First-principles data

| Compound | Symmetry | System | Functional | Maximum p-type thermoelectric figure of merit at 600 K (κL scaled from 300 K) |
|---|---|---|---|---|
| Sr5Cu2O8 | I4/mmm | - | derived from AMSET without the carriers' screening of phonons (r²SCAN's bands fitted to HSE06's, with spin-orbit coupling), and from the phonons' Boltzmann equation (r²SCAN+U) | 0.060 |
| Al2Ag2Te3S | C2 | - | derived from AMSET without the carriers' screening of phonons (r²SCAN's bands fitted to HSE06's, with spin-orbit coupling), and from the phonons' Boltzmann equation (r²SCAN+rVV10) | 0.55 |
| CsCu3O2 | P-3m1 | temperature: 300 | derived from AMSET without the carriers' screening of phonons (r²SCAN's bands fitted to HSE06's, with spin-orbit coupling), and from the phonons' Boltzmann equation (r²SCAN+U) | 0.35 |
| marcasite ruthenium diphosphide | - | - | derived from AMSET without the carriers' screening of phonons (r²SCAN's bands fitted to HSE06's, with spin-orbit coupling), and from the phonons' Boltzmann equation (r²SCAN) | 0.19 |